Calculated properties

Task: estimate the HSE06 result for oxygen interstitial close to the amorphous Al2O3/amorphous InGaZn4O7 interface (4.3 Å into the amorphous InGaZn4O7 from interface 1, bonded to 1 Ga + 1 In + 2 Zn at charge 0, bonded to 2 Al + 1 In + 1 Zn at charge -2) (remark: one site in one model; a metastable level; the glass itself may hold the carrier; the defect moves or rebonds away from this site; its depth differs with its charge; this method missed its lab check).
Answer: transition level above valence band of amorphous InGaZn4O7 (0/-1) 2.39 eV, transition level below conduction band of amorphous InGaZn4O7 (0/-1) 0.08 eV, transition level above valence band of amorphous Al2O3 (0/-1) 2.18 eV and transition level below conduction band of amorphous Al2O3 (0/-1) 3.25 eV

Q: What does HSE06 give for aluminum substituting for hafnium near the interface of amorphous HfO2 on amorphous InGaZn4O7 (site in the amorphous HfO2 film, 1.0 Å off interface 1, CN = 5 (O)) (remark: one site in one model; involves a charge at which the stack's own anions bond to each other; not converged with the cell's size; this method missed its lab check)?
A: The transition level above valence band of amorphous InGaZn4O7 (+1/-1) is 1.41 eV, the transition level below conduction band of amorphous InGaZn4O7 (+1/-1) is 1.07 eV, the transition level above valence band of amorphous HfO2 (+1/-1) is 1.14 eV and the transition level below conduction band of amorphous HfO2 (+1/-1) is 4.41 eV.